Computed values

Compound & Symmetry & Theory & Remark & Average Fermi velocity [10⁵ m/s] \\
\hline
YZrInGa intermetallic & P4mm & OFR2 & doubtful & 3.018 \\
Nb$_2$CrZn intermetallic & P4/mmm & HSE & doubtful & 5.112 \\